Simulation summary

triclinic AuN2Se (#2) / LDA (remark: doubtful: it includes the strain energy of another functional's geometry) / enthalpy of formation: 0.01 eV atom⁻¹
W3ReSe8 (Imm2) / r2SCAN+rVV10 / electronic DOS in a window of about ±0.4 eV centered on the Fermi energy: 0.203 states/eV per atom